First-principles data

- clean Mo(110), reaction Hf(NMe2)4 → C8H23HfN4* + H* (by C-H scission; Hf(NMe2)4 = tetrakis(dimethylamido)hafnium) at a full inhibitor layer of acetic acid (bound by AcOH → C2H3O* + O* + ½ H2; 3.9 per nm²), surface cell area 1.54 nm², p = 10 Pa: transition-state theory on r2SCAN+rVV10 (remark: not checked against measurements; a product has no bond to the surface, and might desorb; with estimated vibrations) base-10 logarithm of the reverse rate coefficient in s⁻¹ at 250 °C 9.9